Calculated properties

[SCAN] ZrRbCsCl6 (space group F-43m): theoretical E_gap = 4.07 eV